Computed values

Formula & Symmetry & Method & Result & measured \\
\hline
BiSbSeTe₂ & R3m & r2SCAN+D4 & density 6.83 g/cm³; energy above competing phases 1 meV/atom & - \\
CuGa₂O₄ (copper gallium oxide) & I4₁/amd & r2SCAN+rVV10 & formation energy -1.70 eV/atom & CuGa2O4 (Fd-3m): formation enthalpy = -1228 kJ/mol (298 K) \\
YCl3 & R-3 & DD-r2SCANH with spin-orbit coupling & excess of the least direct gap over the band gap by DD-r2SCANH 0.22 eV & - \\
AsRhS & Pca2₁ & DFT-r2SCAN & volume 16.3 Å³/atom & - \\
Li₃CuO₂ (lithium copper oxide) & P4₂/mnm & DFT-HSE06 & computed least direct gap 4.50 eV & - \\
Li-Mn-Al compound LiMn₄Al₈ & I4/mmm & DFT-r2SCAN & formation energy -0.20 eV/atom & - \\
GdY3O6 & P-1 & DFT-PBE & formation energy -3.52 eV/atom & - \\
CoReO4 & Immm & r2SCAN+U+rVV10 & computed least direct gap 0.82 eV & - \\
Cl₂IrTeTl & Pnma & DFT-HSE06 & computed band gap 2.23 eV & - \\
LiB (lithium boride) & Fd-3m & DFT-r2SCAN & computed band gap 1.54 eV & - \\
CaEuBe₃O₅ (calcium europium beryllium oxide) & P3 & DFT-r2SCAN & formation energy -2.96 eV/atom & - \\
CsFeO₄Se & P2₁ & DFT-PBE & density 3.37 g/cm³; energy above competing phases -23 meV/atom; cohesive energy 4.23 eV/atom & - \\